Computed values

Task: estimate the r2SCAN+rVV10 result for p-toluidine adsorbed on clean Ru(0001) (lateral cell area: 1.01 nm²).
Answer: adsorption-induced change in cell dipole moment, positive with the positive end outward 0.91 e Å, change in work function upon adsorption -1.66 eV, zero-point energy correction to the adsorption energy -0.03 eV and harmonic adsorption entropy at 250 °C and 1 bar -227 J/(mol K)

Q: What does r2SCAN+rVV10 give for benzaldehyde adsorbed on model SiOCH: methylated a-SiO2, 2.8 Si-CH3 nm⁻², 1.4 OH nm⁻² (lateral cell area: 1.45 nm²) (remark: a lower, reacted state exists; one patch of a glass that a learned potential made; the slab may have a lower form)?
A: The adsorption-induced change in cell dipole moment, positive with the positive end outward is 0.23 e Å, the zero-point energy correction to the adsorption energy is 0.05 eV and the harmonic adsorption entropy at 250 °C and 1 bar is -181 J/(mol K).

Task: estimate the r2SCAN+rVV10 result for bis(cyclopentadienyl)dihydridomolybdenum adsorbed on β-phase Si3N4(0001) covered by 6.0 OH and 6.0 NH per nm² (lateral cell area: 1.50 nm²) (remark: the slab has a lower form).
Answer: adsorption-induced change in cell dipole moment, positive with the positive end outward 0.84 e Å, zero-point energy correction to the adsorption energy 0.04 eV and harmonic adsorption entropy at 250 °C and 1 bar -178 J/(mol K)